DFT results

orthorhombic lithium metatitanate (Li₂TiO₃) [#70] / r2SCAN / mass density 3.47 g/cc / ΔE vs. competing phases -56 meV/atom / atomization energy per atom 5.60 eV per atom [experiment: Li2TiO3 (C2/c): density 3.42 g/cm³]
tetragonal CdBaLi₄Te₄ [#119] / PBEsol / enthalpy of formation -1.0 eV per atom
orthorhombic OsNiP [#62] / r2SCAN / mass density 13.02 g/cc / ΔE vs. competing phases 226 meV/atom / atomization energy per atom 5.57 eV per atom / N(EF) 0.76 per eV per atom
TiMnRh2 [P4/mmm] / r2SCAN (remark: the magnetic order is undecided) / site magnetic moment (max.) 4.07 μ_B / magnetic polarization J 0.00 T / magnitude of the spin polarisation P at the Fermi energy 0.0 % / energy of the lowest non-ferromagnetic order relative to the ferromagnetic state -3 meV per magnetic atom